First-principles data

formula; system; theory; remark; shortest bond length between an Al atom of the adsorbate and an Si atom of the surface [angstrom]; shortest bond length between an Cl atom of the adsorbate and an Ni atom of the surface [angstrom]; shortest bond length between an Cl atom of the adsorbate and an Si atom of the surface [angstrom]; largest Δr(Al–Cl) upon adsorption [angstrom]
AlCl3/NiSi(010) adsorption system, bare substrate, Pnma axes with b < a and b < c; coverage 0.89 per nm², intact; r2SCAN+rVV10; "the thin slab distorts; the surface is metastable, as it has a lower form"; 2.46; 2.38; 2.29; 0.243